Calculated properties

compound; symmetry; system; method; surface energy γ [J/m²]
Th5Sn4; P63/mcm; (0001) surface; DFT (PBE); 1.17
orthorhombic BaSi2O5(0 1 0) surface; Pmn2_1; -; r2SCAN+rVV10; 0.64
CaAu; Pm-3m; (110) surface; DFT (PBE); 0.61
GaZrSe; I4/mmm; (001) surface; r2SCAN+rVV10; 0.63